Simulation summary

RPBE predicts that aluminum self-interstitial diffusion along a symmetrical Σ5 (310)/[001] tilt boundary in CsCl-structured RuAl (remark: not checked against measurements; the defect's lowest form includes an antisite, and might come apart) has a segregation energy from the same defect in bulk RuAl (negative if bound) of -4.04 eV.